Simulation summary

Within HSE06 with spin–orbit coupling, In0.25Al0.75N/Al0.3125Ga0.6875N on GaN(10−10) (remark: this method failed a lab check: barrier for holes) is found to have a VBM of In0.25Al0.75N relative to Al0.3125Ga0.6875N of -0.131 eV.